DFT results

Formula; Symmetry; System; Theory; Remark; Result
B2Ta3; P4/mbm, tetragonal; -; r²SCAN; not checked against measurements; "ballistic conductance per area (across the (001) plane) 0.616 ×10¹⁵ S/m²; ballistic conductance per area (across the (100) plane) 0.455 ×10¹⁵ S/m²; ballistic conductance per area (across the (110) plane) 0.444 ×10¹⁵ S/m²; ballistic conductance per area (across the (101) plane) 0.566 ×10¹⁵ S/m²; ballistic conductance per area (across the (111) plane) 0.537 ×10¹⁵ S/m²; ballistic conductance per area (mean over all planes) 0.496 ×10¹⁵ S/m²"
gas-phase ion-pair formation e⁻ + Mo(CO)3(PMe3) → Mo(CO)2(PMe3)⁻ + CO⁺ + e⁻; -; -; B2GP-PLYP-D3(BJ)//ωB97X-D3(BJ); not checked against measurements; thermochemical threshold energy at 0 K 15.07 eV
IrAl(110)/TiN(111)/IrAl(110) sandwich with CsCl-type IrAl and 7 atomic planes of N-terminated rock-salt TiN; -; bottom layer first, near-coincidence cell with 6, 10 and 6 surface unit cells, strain no more than 1.3%, twist angles between neighbouring crystals' close-packed directions θ_1 = 19°, θ_2 = 19°; PBEsol + Landauer transport; "the same calculation in r2SCAN missed its lab check on sharp joins of pure metals; an idealized interface"; "specific resistance 7.69 fΩ m²; mean electron reflection probability 71.0 %; Landauer conductance per area 0.09232 ×10¹⁵ S/m²"
SiO2 on Si(111) (model 2); -; model's 83 O atoms bonded to two Si in the amorphous SiO2 in a stack; PBEsol on HSE06 geometries; "atoms' shifts narrowly missed their lab check; one small model of the interface"; "mean initial-state O 1s binding-energy shift (relative to the mean line inside the amorphous SiO2) -0.02 eV; lowest initial-state O 1s binding-energy shift (relative to the mean line inside the amorphous SiO2) -0.32 eV; highest initial-state O 1s binding-energy shift (relative to the mean line inside the amorphous SiO2) 0.31 eV"
clean amorphous InGaZnO4 surface; -; "surface Ga atom (bonded to 4 O, and to F of the adsorbate; 0.9 Å below the adsorbate-free surface's top heavy atom) beside reacted XeF2 (split into Xe (on Zn) and 2 × F (on Ga)), adsorbate coverage of 0.86 per nm²"; r²SCAN ΔSCF on r²SCAN+rVV10 geometries; "its lab check passed, but had no case like this; one small patch, and a learned potential made the glass; other products may be lower"; "core-level Ga 2p3/2 binding-energy shift (relative to the substrate's own line) 0.76 eV; initial-state part of the Ga 2p3/2 shift (relative to the substrate's own line) -0.01 eV; final-state (screening) part of the Ga 2p3/2 shift (relative to the substrate's own line) 0.77 eV"
ordered Hf0.5Zr0.5O2; Pc, monoclinic; interstitial oxygen neighboring interstitial oxygen, polar orthorhombic phase, Hf and Zr in alternate (001) planes, charge +2, on the O site with 2 Hf at 2.04 to 2.13 Å and 1 Zr at 2.17 Å and the O site with 2 Zr at 2.04 to 2.16 Å and 1 Hf at 2.13 Å, atom: Zr with 8 O at 2.08 to 2.39 Å, 2.4 Å from the defect; HSE06 ΔSCF on r²SCAN geometries; such values missed their lab check, which had only other elements; core-level Zr 3d binding-energy shift (relative to the perfect crystal) 0.48 eV
diamond cubic elemental silicon; Fd-3m, cubic; substitutional nitrogen impurity neighboring a substitutional sulfur impurity, charge 0, C3v symmetry, local vibrational mode: the only one, 2-fold degenerate; RPBE at r²SCAN's lattice; -; harmonic wavenumber (64-site cell, one k-point) 654 cm-1
indium monoarsenide (InAs); F-43m, cubic; intrinsic SF on (111), 3% tensile strain normal to the plane, including the work done against the constant normal stress, periodic repeat of 51 Å; HSE06 on r²SCAN geometries; "not checked against measurements; the cell has little or no gap; a shift away from the gap comes only from the repetition"; "calculated band gap narrowing -0.005 eV; valence band edge relative to the perfect crystal's 0.006 eV; conduction band edge relative to the perfect crystal's 0.011 eV"
aqueous etch step in which acetic acid breaks the Si-O bond of the SiO2 model cluster Si(OH)F2-OSiH3; -; plus 3 explicit H2O, etchant conc. 1 M, proceeding associatively on a path other than the lowest found; ωB97M-V/C-PCM//B3LYP-D4; this method missed its lab check; Gibbs energy barrier at 25 °C (largest rise from the reactants or any minimum reached first) 86.8 kJ/mol
OH/H2O-terminated GaN(0001) (3:1 ratio, all surface Ga atoms capped); -; "band of the Ga-O stretch of OH2 bonded to Ga (mixed with the torsion of OH bonded to Ga; 3 modes per cell), slab model with a cell area of 1.0 nm²"; GGA-PBEsol; "not checked against measurements; the slab has an unscreened polarization field"; infrared intensity (per cell, field normal to the surface) 3.3 km/mol
monoclinic HfO2; P21/c; Sn on Hf's site next to a vacancy of O, on the O site with 3 Hf neighbours at a mean 2.08 Å, net spin 1 μB at charge -1 and 0 μB at charge -2; HISS; such values missed their lab check; "relaxation energy (charge -1, from the geometry of charge -2) 0.82 eV; Huang Rhys factor (charge -1, from the geometry of charge -2) 21; effective phonon energy (charge -1, along the -1/-2 configuration coordinate) 32 meV; relaxation energy (charge -2, from the geometry of charge -1) 0.78 eV; Huang Rhys factor (charge -2, from the geometry of charge -1) 20; effective phonon energy (charge -2, along the -1/-2 configuration coordinate) 30 meV"
OSiO on the (211) surface of rhodium; -; -; RPBE//rev-vdW-DF2; the same calculation in rev-vdW-DF2 missed its lab check; formation energy (against H2O(g), SiH4(g) and H2(g)) -1.73 eV
methylated amorphous SiO2 (a model of SiOCH), with 2.8 Si-CH3 and 1.4 OH per nm², carrying the product of O-H* + Ru(EtCp)2 → O-Ru(EtCp)* + EtCpH; -; reaction Ru(EtCp)* + H2 → RuH* + EtCpH, at a gas pressure of 10 Pa, in a 1.45 nm² simulation cell; transition-state theory on optB88-vdW//r²SCAN+rVV10; "not checked against measurements; one patch of a glass that a learned potential made; the precursor's own reaction is doubtful; the slab may have a lower form"; "Arrhenius activation energy of desorption of the gaseous product (250 °C) 2.11 eV; log10 of the rate constant of desorption of the gaseous product in s⁻¹ (250 °C) -1.2"
single-electron reduction of the [FeCl2(H2O)4]⁺ cation to its neutral form in water; -; -; LC-ωPBE-D3(BJ)/SMD//B3LYP-D4 with no outer waters and a literature proton hydration energy; "the same calculation in ωB97M-V/SMD missed its lab check; the method's mean absolute error on like measurements is 0.44 V"; standard reduction potential vs SHE 1.15 V
antipolar orthorhombic (Pbca) Hf0.5Zr0.5O2 with Sm on 6.25% of the cation sites and compensating vacancies on 1.56% of the O sites; -; stress-free, one quasi-random Hf15Zr15Sm2O63 cell; r²SCAN+rVV10; not checked against measurements; energy relative to the polar Pca21 phase -11.7 meV per formula unit
SiH2(NEt2)2 adsorbed on fluorinated α-Al2O3(0001), with 15.3 bridging F per nm²; -; molecularly adsorbed at 0.73 per nm²; r²SCAN+rVV10; not checked against measurements; adsorption energy (negative if bound) -0.55 eV
gas-phase reaction WO2Cl2 + H2 → WO2HCl + HCl; -; -; PBE0-D3(BJ); -; "magnitude of the transition state's imaginary frequency 358 cm-1; H-H distance in the transition state (breaking bond) 1.180 Å; W-Cl distance in the transition state (breaking bond) 2.681 Å; Cl-H distance in the transition state (forming bond) 1.423 Å; W-H distance in the transition state (forming bond) 1.796 Å"
hydroxylated m-ZrO2(-111) with 4.5 bridging OH/nm²; -; "tricarbonyl(trimethylenemethane)ruthenium adsorbed on a full inhibitor layer of acetic acid (bound by AcOH + OH* → C2H3O2* + H2O; 4.5 per nm²), less one molecule per cell,, 1.33 nm² periodic slab model"; transition-state theory on r²SCAN+rVV10; "not checked against measurements; with estimated vibrations"; "Arrhenius activation energy of molecular desorption (250 °C) 0.80 eV; log10 of the prefactor of molecular desorption in s⁻¹ (250 °C) 17.6; log10 of the rate constant of molecular desorption in s⁻¹ (150 °C) 8.0; log10 of the rate constant of molecular desorption in s⁻¹ (250 °C) 9.9; log10 of the rate constant of molecular desorption in s⁻¹ (350 °C) 11.1"
wurtzite AlN with In on 33.3% of the cation sites; -; (0001) film at +3% biaxial strain, one quasi-random Al32In16N48 cell; r²SCAN; not checked against measurements; longitudinal sound speed along c at open circuit 7.95 km/s
InF3(01-12) surface; -; reaction InBr2* + F* + HBr(g) → InBr3* + HF(g) at a top In atom (originally bonded to 6 F), in-plane supercell area: 1.17 nm2; ωB97M-V//r²SCAN+rVV10; "not checked against measurements; a state may be metastable"; reaction energy of the ligand's uptake -0.03 eV
AlN (0001) face with adsorbed fluorine (F/top-layer Al atomic ratio = 0.75); -; "surface Al atom (bonded to F and 3 N; 1.7 Å below the adsorbate-free surface's top heavy atom; one of 3 alike) beside reacted AlCl3 (split into AlCl2 (on Al and F) and Cl (on Al)), adsorbate coverage of 1.00 per nm²"; r²SCAN ΔSCF on r²SCAN+rVV10 geometries; "its lab check passed, but had no case like this; the slab has an unscreened polarization field; the slab's own field lowers the top's lines by roughly 0.55 eV against the substrate's; its calibration, in a metal, may not carry over; other products may be lower"; core-level Al 2p3/2 binding energy (from the vacuum level of the adsorbate-free surface, calibrated to one measured line) 79.68 eV
the gas-phase reaction GaMe2(SiH3) → GaMe2 + SiH3; -; -; a collision-limit estimate on ωB97M-V//PBE0-D3(BJ); not checked against measurements; "log10 of an upper bound on the high-pressure rate constant in s⁻¹ (200 °C) -14.4; log10 of an upper bound on the high-pressure rate constant in s⁻¹ (300 °C) -8.8; log10 of an upper bound on the high-pressure rate constant in s⁻¹ (400 °C) -4.9"
gas-phase dissociative electron attachment e⁻ + MgCp → Mg + Cp⁻; -; -; PBE0-D3(BJ)//ωB97X-D3(BJ); not checked against measurements; thermochemical threshold energy at 0 K 0.27 eV
Be-substituted wurtzite AlN, 12.5% on cation sites, with 4.17% of N sites vacant to compensate; -; stress-free, Al42Be6N46 SQS supercell, one configuration, monodomain; GGA-PBEsol; not checked against measurements; "elastic constant C11 341 GPa; elastic constant C12 127 GPa; elastic constant C13 102 GPa; elastic constant C33 318 GPa; elastic constant C44 100 GPa"
In,Nb-codoped polar orthorhombic HfO2 (Pca2₁) with 3.12% In and 3.12% Nb on the cation sites; -; fully relaxed, one Hf30InNbO64 special quasirandom structure (SQS), single-domain, x_1 along the long axis and x_3 along P, with P referenced to fluorite; GGA-PBEsol; not checked against measurements; "piezoelectric constant d33 -1.9 pm/V; piezoelectric constant d31 -3.2 pm/V; piezoelectric constant d32 -1.8 pm/V; piezoelectric constant d15 -2.8 pm/V; piezoelectric constant d24 7.7 pm/V; piezoelectric constant d33,f of a clamped film (along c) -3.50 pm/V"
(111) ISF in zb-Ga0.75Al0.25P (random alloy); -; neglecting segregation; r²SCAN; this method missed its lab check; fault energy 40.4 mJ/m²
ruthenium monoaluminide (RuAl); Pm-3m, cubic; unsupported 1.04-nm-thick nanosheet with (100) faces, made, 7 atomic layers, Al-terminated on both sides, ordered N adlayer of 5.6 atoms/nm² on the top surface; PBEsol on rescaled r²SCAN geometries; -; density of states at the Fermi level (per atom of the conductor) 0.314 states/(eV atom)
GaYZn; P63/mmc, hexagonal; r2SCAN-optimized geometry; PBEsol + Boltzmann transport with a constant mean free path; the same calculation in r2SCAN missed its lab check; "apparent carrier density from the size of the mean Hall coefficient at 295 K 6.33 ×10²² cm⁻³; Hall mobility at 295 K per nm of mean free path 0.512 cm²/(V s)"
V_Si near the fully strained Si0.75Ge0.25/Si(001) heterointerface; -; 2.1 Å into the Si0.75Ge0.25 from interface 1, site bonded to 4 Si; HISS; "one site in one model; the same calculation in HSE06 missed its lab check"; transition level above valence band of Si0.75Ge0.25 (-1/-2) 0.95 eV
gaseous MoHCl3(NCMe)2; -; NCMe: acetonitrile; PBE0-D3(BJ); -; energy of the broken-symmetry singlet relative to the triplet 32.9 kJ/mol
vacant O site near the boundary between non-crystalline HfO2 and non-crystalline Al2O3; -; distance to interface 2 = 0.5 Å, in a-HfO2, nearest neighbors 1 × Al, 3 × Hf; HSE06; "one site in one model; shallow levels aren't counted; a lower structure may be missing"; "stable charge with the Fermi level at the VBM of amorphous HfO2 2 e; stable charge with the Fermi level at the CBM of amorphous HfO2 -2 e"
Bi-doped monoclinic Hf0.5Zr0.5O2 (P21/c) with Bi on 12.5% of cation sites and charge-compensating vacancies on 3.12% of O sites; -; cell and ions relaxed to zero stress, single Hf14Zr14Bi4O62 SQS cell; GGA-PBEsol; not checked against measurements; energy relative to the polar Pca21 phase -22.9 meV per formula unit